Hg4 S1 Se2 Te1 (space group Amm2) | r²SCAN+D3(BJ)-ATM | energy of mixing from Hg4S3Te and Hg4Se3Te in the Amm2 structure 4.517 meV/atom